DFT results

Compound	Space group	Method	Result
NiCeKS3	No. 63	r²SCAN	electron effective mass 5.90 mₑ
PtIrNi2	No. 166	r²SCAN	ε1 at 633 nm -20; imaginary part of the relative permittivity at 633 nm 24
DyPm2K3S6	No. 12	r2SCAN+rVV10	effective electron mass in the b direction 0.50 mₑ; electron effective mass along the a axis 0.50 mₑ; electron effective mass perpendicular to the ab plane 0.72 mₑ
FeTc2F8	P-1	r2SCAN+U	Fe 3d PDOS per atom integrated over occupied states 6.1; DOS-weighted average of E − E_VBM over occupied Fe 3d states -3.26 eV; Tc 4d PDOS per atom integrated over occupied states 4.9; DOS-weighted average of E − E_VBM over occupied Tc 4d states -4.07 eV; F 2p PDOS per atom integrated over occupied states 5.6; DOS-weighted average of E − E_VBM over occupied F 2p states -5.29 eV